Ba2Se3 [I41md], (110) surface, 6.4 Å film; HSE06; average nearest-neighbor distance ⟨d$_{NN}$⟩ 2.843 Å; film thickness t from the outermost nuclear positions 5.463 Å; minimum nearest-neighbour distance 2.374 Å
CuO2Br [R-3m], (11-20) surface, 4.7 Å film; PBEsol; average nearest-neighbor distance ⟨d$_{NN}$⟩ 1.894 Å; film thickness t from the outermost nuclear positions 3.174 Å; minimum nearest-neighbour distance 1.855 Å
Mg$_{3}$LaY$_{2}$Ir$_{3}$ (0 1 0) surface [Amm2, no. 38], 12.5 Å film; r2SCAN; average nearest-neighbor distance ⟨d$_{NN}$⟩ 2.757 Å; film thickness t from the outermost nuclear positions 11.20 Å; minimum nearest-neighbour distance 2.659 Å
Sc$_{3}$Rh$_{2}$Al (1 1 0) surface [P4/mmm, no. 123], 9.1 Å film; r2SCAN; average nearest-neighbor distance ⟨d$_{NN}$⟩ 2.723 Å; film thickness t from the outermost nuclear positions 7.098 Å; minimum nearest-neighbour distance 2.600 Å